Crystal & Symmetry & System & Functional & Remark & Smallest-magnitude principal value of the HFC tensor A(¹³⁹La) [MHz] & Principal ¹³⁹La hyperfine coupling of second-largest magnitude [MHz] & Largest-magnitude principal value of the ¹³⁹La hyperfine tensor [MHz] \\
\hline
hexagonal La2O3 & P-3m1 & vacancy of O next to a vacancy of O, charge -2, spin 1, on the O site with 6 La at a mean 2.73 Å and the O site with 4 La at a mean 2.39 Å, about Cs symmetry, nucleus: La with 6 O at 2.38 to 2.85 Å, 3.69 Å from the atom with the most spin & HSE & hardly checked against measurements for such a metal; the orbital term is left out, and may be large; the isotropic part lacks core polarization & -30.8 & -40.6 & -43.1 \\